DFT results

Formula, Space group, Case, Method, Remark, Result
MoNb3Ru, Cmcm, -, vdW-DF-cx, -, density of states N(E) averaged over approximately EF ± 0.2 eV 0.473 states/eV per atom
AlBaCu2, -, "thin (10-10)-oriented layer, about 7 Å thick (on the ordered crystal's own axes), with Ag for the outermost Cu", PBEsol, doubtful, density of states N(E) averaged over approximately EF ± 0.2 eV 0.556 states/eV per atom
AgLaNiSi2, P4/nmm, -, WC, -, density of states N(E) averaged over approximately EF ± 0.2 eV 0.361 states/eV per atom
CrCo2Ge, Fm-3m, "(110) surface, 4.0 Å film", PBEsol, -, density of states N(E) averaged over approximately EF ± 0.2 eV 1.258 states/eV per atom; spin polarisation in the vicinity of the Fermi level 43.79 %; largest local spin magnetic moment μ_spin 2.161 μ_B
(110)-oriented ordered Sr2.5Ca0.5Zn2 surface, P4/mmm, 5.4 Å film, r2SCAN, doubtful, density of states N(E) averaged over approximately EF ± 0.2 eV 0.839 states/eV per atom
AsCuMg, P3m1, -, r2SCAN, -, density of states N(E) averaged over approximately EF ± 0.2 eV 0.112 states/eV per atom
(110)-oriented ordered Mg0.5Zn0.5Hf2 surface, P4/mmm, 8.9 Å film, HSE06, -, density of states N(E) averaged over approximately EF ± 0.2 eV 0.716 states/eV per atom
(110)-oriented AgCoLa2 surface, P21/m, 10.3 Å film, r²SCAN+rVV10, -, density of states N(E) averaged over approximately EF ± 0.2 eV 0.747 states/eV per atom
(100)-oriented Ba3Ge2In2 surface, Immm, 11.2 Å film, HSE06, -, density of states N(E) averaged over approximately EF ± 0.2 eV 0.858 states/eV per atom
(010)-oriented C2N2Ti3V surface, C2/m, 7.5 Å film, LDA, "doubtful: the average over energy may be far from the value at the Fermi level itself, and can even change the other way", density of states N(E) averaged over approximately EF ± 0.2 eV 0.482 states/eV per atom
CaN6Zr5, -, "thin (010)-oriented layer, about 15 Å thick ({110} on the underlying cubic axes)", HSE06, -, density of states N(E) averaged over approximately EF ± 0.2 eV 0.254 states/eV per atom
Ba2ZnIn, -, "(110) film, about 14 Å thick", HSE06, -, density of states N(E) averaged over approximately EF ± 0.2 eV 0.743 states/eV per atom
CrAl8, I4/mmm, "(001) surface, 3.9 Å film", HSE06, doubtful, density of states N(E) averaged over approximately EF ± 0.2 eV 0.483 states/eV per atom; spin polarisation in the vicinity of the Fermi level -11.06 %
(110)-oriented RhTa8 surface, I4/mmm, 13.6 Å film, EV93, -, density of states N(E) averaged over approximately EF ± 0.2 eV 0.966 states/eV per atom
(110)-oriented Hf2MoRu surface, P4/mmm, 4.6 Å film, r²SCAN+SOC, -, density of states N(E) averaged over approximately EF ± 0.2 eV 1.036 states/eV per atom
Ir2MgRhY3Zn2, Amm2, -, PBEsol, -, "density of states N(E) averaged over approximately EF ± 0.2 eV 0.523 states/eV per atom; GH 39.08 GPa; isotropic Young's modulus in the Voigt–Reuss–Hill (VRH) scheme 105.0 GPa; polycrystalline Poisson's ratio ν (Hill average) 0.343; speed of sound (longitudinal, polycrystalline) 4.294 km/s; shear sound speed (polycrystalline) 2.097 km/s"
(100)-oriented ordered GaAs0.5Sb0.5 surface, P21, 11.4 Å film, HSE06, -, density of states N(E) averaged over approximately EF ± 0.2 eV 0.170 states/eV per atom
(11-20)-oriented In3NiPd surface, P-3m1, 8.9 Å film, r2SCAN, -, density of states N(E) averaged over approximately EF ± 0.2 eV 0.406 states/eV per atom
(10-10)-oriented IrMg3Pt2Y3 surface, P-62m, 12.6 Å film, HSE06, -, density of states N(E) averaged over approximately EF ± 0.2 eV 0.501 states/eV per atom
(100)-oriented RuSb2Y surface, P4/nmm, 13.0 Å film, HSE06, -, density of states N(E) averaged over approximately EF ± 0.2 eV 0.309 states/eV per atom
WTi2O6, -, "(10-10) film, about 13 Å thick (on the ordered crystal's own axes)", r2SCAN, -, density of states N(E) averaged over approximately EF ± 0.2 eV 0.389 states/eV per atom; spin polarisation in the vicinity of the Fermi level 61.85 %; largest local spin magnetic moment μ_spin 0.850 μ_B
(11-20)-oriented AuBi2Pt surface, R-3m, 8.0 Å film, r²SCAN+rVV10, -, density of states N(E) averaged over approximately EF ± 0.2 eV 0.501 states/eV per atom
(10-10)-oriented Ag5Cu4 surface, P31m, 16.5 Å film, PBEsol, -, density of states N(E) averaged over approximately EF ± 0.2 eV 0.291 states/eV per atom
Zr2Ir, I4/mcm, -, r2SCAN, -, density of states N(E) averaged over approximately EF ± 0.2 eV 0.978 states/eV per atom